Calculated properties

elementary step MoO₂Br₂* → MoOBr₂* + O* on H-covered Mo(321) with 10.8 preadsorbed H atoms per nm², 1.11 nm² cell | rev-vdW-DF2 (remark: further bonds break past the saddle) | length of the breaking Mo-O bond in the transition state: 2.60 Å | magnitude of the imaginary vibrational wavenumber at the saddle point, slab kept rigid: 78 cm^-1 | q_Bader(ads) at the TS: -2.29 e | zero-point vibrational energy correction to the forward reaction barrier: -0.02 eV